{"compound": "hydroxyl-terminated wurtzite ZnO(0001) with bridging OH at a surface density of 5.6 nm⁻²", "system": "surface Zn atom (bonded to 3 O; 1.6 Å below the adsorbate-free surface's top heavy atom; one of 2 alike) beside intact adsorbed aniline, coverage 0.92 per nm²", "method": "r²SCAN+rVV10", "remark": "the slab has an unscreened polarization field; a bond of the surface opens", "shortest bond length Zn-O [Å]": 1.89, "longest bond length Zn-O [Å]": 1.92}
{"compound": "bare amorphous InGaZnO4 substrate", "system": "surface Zn atom (bonded to 4 O; 1.8 Å below the adsorbate-free surface's top heavy atom) beside reacted AlMe2Cl (split into CH3AlCl (on O) and CH3 (on O)), coverage 0.86 per nm²", "method": "r²SCAN+rVV10", "remark": "one small patch, and a learned potential made the glass; other products may be lower", "shortest bond length Zn-O [Å]": 1.88, "longest bond length Zn-O [Å]": 2.14}